Computed values

At the r²SCAN+rVV10 level, CsAgYBr5 (C2/c) shows a band centre from the valence band top (filled shells, Br 4p) of -1.93 eV.
At the r²SCAN+rVV10 level, Rb3CaSn2Br9 (P-3m1) shows a band centre from the valence band top (filled shells, Br 4p) of -2.88 eV.
At the r²SCAN level, Lu3Mg2CrS8 (R-3m) shows a band centre from the valence band top (filled shells, S 3p) of -2.03 eV.
At the r²SCAN+rVV10 level, KSrInCl6 (P-31c) shows a band centre from the valence band top (filled shells, Cl 3p) of -0.92 eV.
According to r²SCAN+rVV10, SrAu2GeSe4 (I222) has a band centre from the valence band top (filled shells, Se 4p) of -3.41 eV.
According to r²SCAN+U+rVV10, Tl2SrCrCl6 (P-1) has a band centre from the valence band top (filled shells, Cl 3p) of -3.55 eV.
At the r²SCAN+rVV10 level, Na2AcScTe4 (P2/m) shows a band centre from the valence band top (filled shells, Te 5s) of -10.06 eV, an electrons per atom (filled shells, Te 5p) of 4.8 and a band centre from the valence band top (filled shells, Te 5p) of -1.68 eV.
According to r²SCAN, SrCu2GeS4 (P3221) has a band centre from the valence band top (filled shells, S 3p) of -3.80 eV.
At the r²SCAN+rVV10 level, Rb2HfI2Cl4 (I4/mmm) shows a band centre from the valence band top (filled shells, Cl 3p) of -2.29 eV.
According to r²SCAN+rVV10, Rb2Na3InBr6 (C2/m) has a band centre from the valence band top (filled shells, Br 4p) of -2.01 eV.
At the r²SCAN+rVV10 level, Fr2RbInI6 (Fm-3m) shows a band centre from the valence band top (filled shells, I 5p) of -1.01 eV.
At the r²SCAN+rVV10 level, C13H14Cl2SiZr (P-1) shows a band centre from the valence band top (filled shells, Cl 3p) of -2.17 eV.
At the r²SCAN+rVV10 level, CsLaTe2 (R-3m) shows a band centre from the valence band top (filled shells, Te 5s) of -9.67 eV, an electrons per atom (filled shells, Te 5p) of 4.8 and a band centre from the valence band top (filled shells, Te 5p) of -1.14 eV.
At the r²SCAN+rVV10 level, K2La6OsI12 (P21/c) shows a band centre from the valence band top (filled shells, Os 5d) of -2.26 eV, an electrons per atom (filled shells, I 5p) of 5.4 and a band centre from the valence band top (filled shells, I 5p) of -4.04 eV.
According to r²SCAN+rVV10, GaRhSe3 (P21/m) has a band centre from the valence band top (filled shells, Se 4p) of -3.01 eV.
According to r²SCAN+rVV10, CsAuSiS3 (C2/m) has a band centre from the valence band top (filled shells, S 3p) of -2.74 eV.
At the r²SCAN level, CuGe2P3 (Cc) shows a band centre from the valence band top (filled shells, P 3p) of -4.33 eV.
According to r²SCAN+rVV10, demicheleite-(I) (bismuth sulfide iodide) has a band centre from the valence band top (filled shells, I 5p) of -1.37 eV.
At the r²SCAN+rVV10 level, BiTe2 (C2/m) shows a band centre from the valence band top (filled shells, Te 5p) of -2.58 eV.
According to r²SCAN+rVV10, Cs2SnTe3 (P-1) has a band centre from the valence band top (filled shells, Te 5s) of -9.89 eV, an electrons per atom (filled shells, Te 5p) of 4.7 and a band centre from the valence band top (filled shells, Te 5p) of -1.11 eV.
According to r²SCAN+rVV10, KSr2USe5 (Immm) has a band centre from the valence band top (filled shells, Se 4p) of -2.01 eV.
At the r²SCAN+rVV10 level, Cs3KTh2S6 (C2/m) shows a band centre from the valence band top (filled shells, Th 5f) of -1.03 eV, an electrons per atom (filled shells, S 3p) of 4.9 and a band centre from the valence band top (filled shells, S 3p) of -1.32 eV.
At the r²SCAN+rVV10 level, Cs2LiAcBr6 (P21/c) shows a band centre from the valence band top (filled shells, Br 4p) of -0.91 eV.
At the r²SCAN+rVV10 level, AgPbBiCl6 (P-31c) shows a band centre from the valence band top (filled shells, Bi 6s) of -9.69 eV, an electrons per atom (filled shells, Bi 6p) of 1.8, an electrons per atom (filled shells, Cl 3p) of 5.5 and a band centre from the valence band top (filled shells, Cl 3p) of -2.62 eV.
At the r²SCAN+rVV10 level, BaTlBi (P3m1) shows a band centre from the valence band top (filled shells, Bi 6s) of -10.39 eV, an electrons per atom (filled shells, Bi 6p) of 3.9 and a band centre from the valence band top (filled shells, Bi 6p) of -1.68 eV.
According to r²SCAN+rVV10, BaAgPuSe3 (Cmcm) has a band centre from the valence band top (filled shells, Pu 5f) of -0.96 eV, an electrons per atom (filled shells, Se 4p) of 4.8 and a band centre from the valence band top (filled shells, Se 4p) of -2.94 eV.
At the r²SCAN+rVV10 level, Cs2NbSe2S (C2/m) shows a band centre from the valence band top (filled shells, S 3p) of -3.43 eV.
According to r²SCAN+rVV10, BaCuTaS4 (P21/m) has a band centre from the valence band top (filled shells, S 3p) of -3.02 eV.
According to r²SCAN, La2CuSbS5 (Ima2) has a band centre from the valence band top (filled shells, Sb 5s) of -8.57 eV, an electrons per atom (filled shells, Sb 5p) of 2.4, an electrons per atom (filled shells, S 3p) of 4.7 and a band centre from the valence band top (filled shells, S 3p) of -2.67 eV.
According to r²SCAN+U+rVV10, PbCoBr4 (Cmcm) has a band centre from the valence band top (filled shells, Br 4p) of -1.92 eV.
According to r²SCAN+rVV10, CmHI2 (R3m) has a band centre from the valence band top (filled shells, I 5p) of -1.87 eV.
According to r²SCAN+rVV10, CuIn5Te8 (C2) has a band centre from the valence band top (filled shells, Te 5s) of -11.22 eV, an electrons per atom (filled shells, Te 5p) of 4.3 and a band centre from the valence band top (filled shells, Te 5p) of -2.73 eV.